DFT results

Compound & Symmetry & Case & Method & Isotropic HFCC for ¹³C [MHz] & Dipolar ¹³C hyperfine coupling constant T (A∥ = a$_{iso}$ + 2T) [MHz] & net unpaired spin inside the atomic Voronoi polyhedron [electrons] \\
\hline
4H-carborundum & - & N$_{\mathrm{C}}$-V$_{\mathrm{Si}}$ pair, 4H polytype, charge -1, spin 1, on the hexagonal site of C and the quasi-cubic site of Si, about Cs symmetry, nucleus: C with 3 Si at 1.82 to 1.84 Å, with the most spin, mean of 2 alike & DD-PBE0 on HSE06 geometries & 54.7 & 23.4 & 0.536 \\
C & Fd-3m & Al on C's site, charge 0, spin 1/2, about C3v symmetry, nucleus: C with 4 C at 1.53 to 1.55 Å, 2.34 Å from the atom with the most spin, mean of 3 alike & DD-PBE0 on HSE06 geometries & 17.5 & 5.93 & 0.041 \\